Simulation summary

Compound; Space group; Method; Result
SrCa8Mg4; I4/mmm; DFT-r2SCAN; "maximum ρλ over the transport axes 26.1 ×10⁻¹⁶ Ω m²; transport spin polarization -6 %"
SrIrGaAl3; Pmma; DFT-r2SCAN; maximum ρλ over the transport axes 32.3 ×10⁻¹⁶ Ω m²
Pd3Pt4In; I4/mmm; DFT-r2SCAN; "maximum ρλ over the transport axes 16.3 ×10⁻¹⁶ Ω m²; transport spin polarization -1 %"
Sc3NiIn; No. 194; DFT-r2SCAN; maximum ρλ over the transport axes 41.7 ×10⁻¹⁶ Ω m²